ordered GaP0.6As0.4 (Imm2) was studied in DFT (r2SCAN) (remark: doubtful), where its mean electron effective mass equals 0.32 m_e. Hg3Zn3S2Te4 (P3m1) was studied in Stillinger-Weber (force field), where its elastic constant C44 equals 18.69 GPa, its Poisson's ratio (Hill average) equals 0.351, its longitudinal speed of sound in a polycrystal equals 3.442 km/s, its transverse speed of sound in a polycrystal equals 1.648 km/s and its elastic Debye temperature equals 182.4 K. Within r2SCAN+rVV10, InCrO2 (R-3m) is found to have a net magnetic moment of 0.7 μB/atom. AgCuHgGeSe4 (I-4) (-1% biaxial strain in the (100) plane) was studied in DFT (PBEsol), where its lowest optical phonon at the zone centre (negative if imaginary) equals 22.46 cm⁻¹.